Computed values

| crystal | case | functional | remark | segregation energy from the film's middle (negative if favorable) [eV per Sr] |
|---|---|---|---|---|
| vacuum-separated ZrO2 (-111) slab containing 6 cation layers and constructed from the monoclinic structure (space group P21/c) | with 2 H2O taken up on each face, doped with 1 Sr for Zr and 1 O vacancy per 44 Å² cell, dopants in the outermost cation layer | one-shot HSE06 on r2SCAN+rVV10 orbitals and geometries | the same calculation in r2SCAN+rVV10 missed its lab check; includes a lasting rearrangement of the host | -2.032 |